First-principles data

r²SCAN run on Sc₂IrGa₆ in Cmmm, 193Ir Mössbauer resonance finished: Ir IS vs. Ir metal = -0.40 mm/s
r²SCAN run on Mn₂Fe₂IrPtAl₂ in P-4m2, 193Ir Mössbauer resonance finished: Ir IS vs. Ir metal = 0.54 mm/s
r²SCAN run on LaIr₂Zn₂ in P4/mmm, 193Ir Mössbauer resonance finished: Ir IS vs. Ir metal = 1.31 mm/s
r²SCAN run on Sr₂Ir₂Sn in C2/c, 193Ir Mössbauer resonance finished: Ir IS vs. Ir metal = 1.38 mm/s
r²SCAN run on HfTiMn2Ir2Al2 in P-4m2, 193Ir Mössbauer spectrum finished: Ir IS vs. Ir metal = 0.93 mm/s
r²SCAN run on NaSr₃IrO₆ in R-3c, 193Ir Mössbauer resonance finished: Ir IS vs. Ir metal = 0.05 mm/s
r²SCAN run on LaIrCuIn₅ in Imm2, 193Ir Mössbauer resonance finished: Ir IS vs. Ir metal = -0.20 mm/s
r²SCAN run on Zr₃Ir₂PdZn₂Al in Amm2, 193Ir Mössbauer resonance finished: Ir IS vs. Ir metal = 1.89 mm/s
r²SCAN run on FeIr₂Al₈ in Immm, 193Ir Mössbauer resonance finished: Ir IS vs. Ir metal = 0.49 mm/s
r²SCAN run on ZrIrZn₂ in Pmmn, 193Ir Mössbauer resonance finished: Ir IS vs. Ir metal = 0.75 mm/s
r²SCAN run on ZrIrZn in Cmcm, 193Ir Mössbauer resonance finished: Ir IS vs. Ir metal = 1.55 mm/s
r²SCAN run on Sc2IrAl in P4/mmm, 193Ir Mössbauer spectrum finished: Ir IS vs. Ir metal = 1.39 mm/s
r²SCAN+rVV10 run on La₁₂Co₅Ir in C2/m, 193Ir Mössbauer resonance finished: Ir IS vs. Ir metal = 3.87 mm/s
r²SCAN run on Hf2CrIr in Fm-3m, 193Ir Mössbauer spectrum finished: Ir IS vs. Ir metal = 1.59 mm/s, quadrupolar splitting for Ir = 0.00 mm/s
r²SCAN run on Ca₂IrSi₂ in P4/mbm, 193Ir Mössbauer resonance finished: Ir IS vs. Ir metal = 0.17 mm/s
r²SCAN+rVV10 run on Ba₃IrZn in P2₁/m, 193Ir Mössbauer resonance finished: Ir IS vs. Ir metal = 2.38 mm/s